Calculations on Sr2MgHgP2F2 (P-4m2) with DFT-HSE06 yield a calculated E_g of 1.9 eV.

With DFT-r2SCAN, we obtain for BeAl4B2O10 (P-1) a calculated E_g of 6.9 eV.